Calculated properties

tetragonal Ta₈Rh in I4/mmm, (1 1 0) facet, 13.6 Å thick | r²SCAN | average nearest-neighbour interatomic distance 2.773 Å | vertical distance between the film's topmost and bottommost nuclei 11.33 Å | shortest interatomic distance d_min 2.692 Å
trigonal IrRhPd in P3̄m1, (101̄0) facet, 7.0 Å thick | BEEF-vdW (remark: doubtful: it includes the strain energy of another functional's geometry) | specific surface energy 2.17 J m-2